crystal; symmetry; case; method; anisotropic Eliashberg Tc (r2SCAN, with any spin-orbit correction) [K]
Mo4TcSiB2; I4/mcm; spin-orbit: if heavy; anisotropic Eliashberg theory in r2SCAN; 15.7
LiAl3B8; P6/mmm; spin-orbit: if heavy; anisotropic Eliashberg theory in r2SCAN; 7.3
ScNb2MoC3H; R3m; spin-orbit: if heavy; anisotropic Eliashberg theory in r2SCAN; 18.8
Mg4RhPd6As6; Im-3m; spin-orbit: if heavy; anisotropic Eliashberg theory in r2SCAN; 1.0
Zr3Nb4Zn2; I4/mmm; spin-orbit: if heavy; anisotropic Eliashberg theory in r2SCAN; 8.5
Ti2NbO; Cmmm; spin-orbit: if heavy; anisotropic Eliashberg theory in r2SCAN; 0.0